HSE06 hybrid DFT run on cubic boron arsenide, C interstitial, in the lowest form on its migration path (remark: not checked against measurements) finished: algebraically smallest eigenvalue of P_ij, the elastic dipole tensor, in the 0 charge state (positive if the crystal expands) = -2.5 eV, second-largest principal component of the elastic dipole tensor for charge state 0 (positive if the defect expands the lattice) = 9.3 eV, largest eigenvalue of the defect force-dipole tensor at charge 0 (positive when the defect expands the lattice) = 26.9 eV
r2SCAN+rVV10 on r2SCAN geometries run on Ag_i in amorphous HfO2, charge -1, Fermi level at mid-gap, mean over cells' lowest sites (remark: not checked against measurements; a learned potential made the glass; an electronic state is unsure; the glass settled further in some cells) finished: dissolution energy relative to bulk Ag = 3.00 eV, dissolution energy with respect to a free Ag atom = -0.17 eV
r2SCAN meta-GGA run on Ru diffusion along the coincidence interface of Cu(111) with N-terminated WC-type TaN(0001), matched at 4:3 surface cells, rotated by 30°, TaN strained by -0.6% and -0.6% (remark: this method missed its lab check; an idealized interface) finished: segregation energy, E_seg, with respect to the most stable bulk site in Cu (negative for attraction) = -0.24 eV
ωB97X-D3(BJ) run on reactant complex of the gas-phase abstraction Pt(CH3)2(cod) + Br → Pt(CH2)(CH3)(cod) + HBr, doublet; cod: 1,5-cyclooctadiene finished: scissile C–H bond distance = 1.10 Å, Mayer bond order (MBO) of the C–H bond cleaved during the reaction = 0.94, distance between the Br and H atoms that become bonded in the reaction = 3.02 Å, MBO of the Br–H bond that forms in the reaction = 0.00
LAK on r2SCAN geometries run on a-GaZnO (Ga:Zn = 1:1), O atom (bonded to 2 Ga and 1 Zn; 3.61 Å from the defect) at an O vacancy with one H 2.5 Å away (charge -1; as H on metal; the missing O was bonded to 1 Ga and 2 Zn; the metals nearest to the vacant site are Ga at 1.6 Å, Zn at 1.7 Å, Zn at 2.2 Å, Ga at 2.9 Å and Ga at 3.3 Å) (remark: such values missed their lab check; a learned potential made the glass; metals trap two of the electrons) finished: ¹⁷O NMR quadrupolar coupling parameter C_Q = -3.59 MHz
r2SCAN on HSE06 geometries run on 4H-silicon carbide in P63mc, vanadium substitutional on Si, 4H polytype, charge 0, spin 1/2, on the quasi-cubic site of Si, about Cs symmetry, nucleus: V with 4 C at 1.95 to 1.99 Å, part of the defect and with the most spin (remark: transition-metal guests' couplings missed their lab check; the orbital term is left out, and may be large) finished: isotropic hyperfine constant a_iso of vanadium-51 = -13.7 MHz, ⁵¹V anisotropic hyperfine coupling constant b (A_∥ = A_iso + 2b) = -81.6 MHz
PBE0-D3(BJ)//ωB97X-D3(BJ) run on the gas-phase dissociation TaO(OH)(OtBu)2 → Ta(OH)(OtBu)2 + O (remark: not checked against measurements) finished: BDE at 0 K = 7.93 eV
HSE06 ΔSCF on r2SCAN+rVV10 geometries run on bare anatase TiO2(101), N atom (bonded to 2 C, and to Ti of the surface) of intact adsorbed pyridine, coverage 0.86 per nm² (remark: not checked against measurements) finished: N 1s BE shift from N bonded to 2 C in gaseous pyridine = 0.63 eV
binary-encounter-Bethe (BEB) theory on G0W0 levels//ωB97X-D3(BJ) run on gaseous MoO2(acac), name: (acetylacetonato)dioxomolybdenum (remark: not checked against measurements) finished: maximum total EI cross section = 22.9 Å², electron impact energy at maximum σ_ion = 84 eV
rev-vdW-DF2 run on dissociation step O2(a) → 2 O(a) over Ir(111) with a Cp ligand density of 1.9 nm⁻², 1.61 nm² cell (remark: this method missed its lab check on clean surfaces' barriers; the layer has a lower arrangement that the search missed) finished: reverse activation barrier from the separately adsorbed products = 2.34 eV
r2SCAN meta-GGA run on amorphous oxide with a metal composition of In:Ga:Zn = 4:2:3, In atom (bonded to 5 O; 2.83 Å from the defect) at interstitial H (charge -1; as a hydroxyl; nearest metals Zn at 2.4 Å, In at 2.7 Å, In at 2.8 Å, In at 2.8 Å and Ga at 3.4 Å) (remark: such values missed their lab check, which had only other elements; a learned potential made the glass; it may ionize in a larger cell; metals trap two of the electrons, and in HSE06 such forms are almost never as stable as charge +1; includes a lasting rearrangement of the glass; the sign means little, as η is near 1) finished: QCC C_Q for In-115 = 111 MHz, η (EFG) = 0.91
a collision-limit estimate on PBE0-D3(BJ) with Lindemann falloff run on the gas-phase reaction RuH2(PF3)4 → Ru(PF3)4 + H2 (remark: not checked against measurements) finished: upper bound on the rate constant as log10(k/s⁻¹), 300 °C, 100 Pa N2 = 2.5
ωB97X-D3(BJ) run on reactant complex of the gas-phase protolysis MoH2(EtCp)2 + HCOOH → MoH(EtCp)2(HCOO) + H2, singlet finished: entropy relative to the separated reactants at 298 K and 1 bar = -160.2 J/(mol K), Hirshfeld charge of the first reactant fragment = 0.08 e
RPBE on r2SCAN geometries run on osmium (Os) in P63/mmc, Sc diffusion by exchange with a vacancy, on Os's site, paired with a vacancy of Os (remark: not checked against measurements) finished: migration energy in the (001) plane = 2.91 eV, upper-bound activation energy for migration in three dimensions = 3.02 eV, peak energy of the highest impurity–vacancy exchange step, measured from the most strongly bound impurity–vacancy pair = 1.04 eV, E_b(solute–vacancy), with E_b > 0 for attraction = 0.37 eV
GGA-PBEsol run on rock-salt MgO with 1 Ge for Mg and 1 Mg vacancy in 16 formula units, lowest arrangement found, stress-free, space group I4/mmm, pseudocubic axes a ≤ b ≤ c, single domain at 0 K and fixed strain (remark: the same calculation in r2SCAN+rVV10 missed its lab check; r2SCAN+rVV10 misses the rise in permittivity seen in real (Be,Mg)O films) finished: average static permittivity ⟨ε_s⟩ = 11.0, static relative permittivity along the a axis = 11.7, static relative permittivity along the b axis = 11.7, static permittivity ε_c = 9.68
r2SCAN meta-GGA run on amorphous oxide with a metal composition of In:Ga:Zn = 3:1:1, In atom (bonded to 6 O; 3.11 Å from the defect) at an O vacancy holding two H (charge +2; as one H on metal and a hydroxyl; the missing O was bonded to 3 In and 1 Zn; nearest metals In at 2.1 Å, In at 2.2 Å, Zn at 2.7 Å, In at 2.7 Å and Zn at 2.9 Å) (remark: not checked against measurements; a learned potential made the glass; without the cell's charged background, about 0.2 eV higher per unit of positive charge; with the core hole its sign may differ) finished: initial-state In 1s binding energy relative to the average for indium in the defect-free film = -0.06 eV, initial-state ΔBE(In 1s) vs. the same atom without the defect = 0.16 eV